Formula; Symmetry; System; Method; Remark; Result
Al₂BaSe₄; Ama2; -; r²SCAN; -; harmonic mean of the directional hole effective masses 0.655 m0
orthorhombic ruthenium diboride; -; sheared by +0.75% between the [001] and [100] axes; PBEsol; without LO-TO splitting; highest optical phonon frequency at Γ 836 1/cm
Lu3O4Br; P4/mmm; -; TASK; doubtful; harmonic mean of the directional hole effective masses 1.180 m0
InZnAsSe; R3m; biaxially strained by +0.5% in the (0001) plane; TM; doubtful: the cell isn't fully relaxed; computed min. direct gap 0.422 eV
W₂TaN₃; P4/mmm; -; LDA+SOC; -; mean density of states in a window of roughly ±0.2 eV centred on E_F 0.234 states/eV per atom
MgLu3O; Pm-3m; -; SCAN+rVV10; -; E_form -1.3 eV/atom
TaRb₃SeTe₃; R3m; -; r²SCAN; -; m_e* 1.00 m0
TaAlGe; P4/nmm; using the MgTaGe cell parameters; PBEsol; -; "mean density of states in a window of roughly ±0.2 eV centred on E_F 0.498 states/eV per atom; polarization-averaged intraband plasma energy 4.817 eV; intraband plasma energy for polarisation parallel to the basal plane 5.357 eV; c-axis Drude plasma frequency 3.494 eV; product of resistivity and electron mean free path, averaged over directions 13.22 10⁻¹⁶ Ω m²; basal-plane ρλ 11.00 10⁻¹⁶ Ω m²"
ScGd₃O; Pm3̄m; pressurized to 1.5 GPa; HSE06; not the ground state; "mean density of states in a window of roughly ±0.2 eV centred on E_F 0.496 states/eV per atom; spin polarization around the Fermi energy 13.74 %; maximum local spin moment 7.261 Bohr magnetons"
FeB-type zirconium monogermanide; -; -; r²SCAN; -; "λ 0.135; electronic mean free path at T = 300 K 16.95 nm"
Y2HfTi3Ir4; C222; -0.8% uniaxial strain along [100]; PBEsol; -; lowest optical-branch frequency at the BZ center (negative for an imaginary mode) 68.95 1/cm
RbCsBr₂; R3̄m; pressurized to 3 GPa; PBEsol; -; ε(0) 5
SbS; P3̄m1; sheared by +1.5% between the [112̄0] and [0001] axes; rVV10; -; "strain energy 0.390 meV/atom; stress in shear 0.338 GPa"
Zn₃BeS₂Se₂; Amm2; -; PBEsol+U; -; mean atomic volume 19 Å3/atom
YAcNa₂TeS₃; Pm; -; HSE06; -; computed band gap E_g 2.7 eV
TaTiW2; Fm-3m; -; PBEsol; -; bulk modulus K 234 GPa